First-principles data

compound; case; functional; remark; quadrupole coupling C_Q of ¹⁷O [MHz]
amorphous InGaZnO4; "O atom (bonded to 1 In, 2 Ga and 1 Zn; 2.61 Å from the defect) at an O vacancy holding two H (charge 0; as two H on metals; the missing O was bonded to 3 In and 1 Zn; nearest metals Zn at 1.9 Å, In at 2.2 Å, In at 2.2 Å, In at 2.3 Å and Zn at 3.0 Å)"; HSE06 on r2SCAN geometries; "such values missed their lab check; a learned potential made the glass"; 1.36